Calculated properties

According to a mean-field microkinetic model on optB88-vdW//rev-vdW-DF2 (worse than guessing on published processes), ABC-type thermal Ru ALD on Ru(0001) (A = RuCp(CO)2Me, B = NH3, C = H2) (doses: 10 Pa for 2 s then 100 Pa for 10 s then 100 Pa for 10 s, with 5 s purges) (remark: this model missed its lab check; the model has no sink for the precursor's carbon, so any that stays limits growth; no growth of Ru, with solid C favoured; that may be false, as this functional puts deposition too far uphill) has a net growth per cycle (GPC) of Ru at 200 °C of 0.00 atoms/nm² and a net growth per cycle (GPC) of Ru at 300 °C of 0.00 atoms/nm².